According to rev-vdW-DF2, Hf substituting for Sn in NiAs-type PtSn (P63/mmc) (1 in 16) has a N(E) within ~0.4 eV of E_F of 0.361 states/eV per atom.
According to optB88-vdW, the (110) surface of La3Zn2Al (P4/mmm) (10.4 Å film) has a calculated VBM–CBM gap of 0.00 eV.
According to EAM (force field), Ni5PdPt2 (R3m) has a G_VRH of 57.51 GPa, an E_Hill of 155.5 GPa, a stiffness matrix element C11 of 270.5 GPa, a stiffness matrix element C12 of 141.5 GPa, a stiffness matrix element C13 of 119.3 GPa and a stiffness matrix element C33 of 277.0 GPa.
At the r2SCAN meta-GGA level, a (11-20)-oriented CuNi2Co surface (R-3m) (7.4 Å film) shows a work function φ of 4.30 eV.
According to DFT (PBEsol), a (100)-oriented SrLi2AsH surface (Cmcm) (8.4 Å film) has a valence band maximum below the vacuum level of 3.78 eV.
According to DFT-LDA, titanium monoboride (Pnma) (remark: doubtful: it includes the strain energy of another functional's geometry) has an enthalpy of formation of -0.87 eV/atom. When TiB (Pnma) is measured, the formation enthalpy is -160.25 kJ/mol (298 K).
According to DFT (PBEsol), CdZnSr4O6 (C2/m) has an elastic Debye temperature θ_D of 383.6 K.
According to r2SCAN meta-GGA, K2VFCl4 (P4/mmm) has a cell length a of 7.261 Å and a lattice parameter c of 3.883 Å.
At the r²SCAN+rVV10 level, Au substituting for Co in CoSn2 (I4/mcm) (1 in 8) shows a substitutional energy of 0.27 eV.
At the r²SCAN+D3(BJ) level, Zn4SSe2Te (R3m) shows a cell volume per atom of 22.9 Å³ per atom.
At the SevenNet-0 (machine-learned potential) level, a (100)-oriented GaZn2NO2 surface (Cmc21) (4.8 Å film) shows a surface energy σ of 0.72 J/m^2.
According to HSE12, Co_{Ti} in titanium dioxide-II (Pbcn) (6.25% Co) has a calculated gap between the highest occupied and lowest unoccupied levels of 2.129 eV, a total spin moment m_s of the cell of 1 μB and a max. atomic spin moment m_s of 1.262 μB.